Simulation summary

[r2SCAN+rVV10] clean (2×2)-reconstructed InN(0001̄) with indium adatoms, reaction GeH4(g) → GeH3* + H* (dissociative adsorption; GeH3 goes to the In adatom and H to the N rest atom) at an adatom and the nearest rest atom (bare In and bare N), A = 1.30 nm² per surface cell: formed Ge-In bond length in the final state (FS) = 2.58 Å, formed H-N bond length in the final state (FS) = 1.02 Å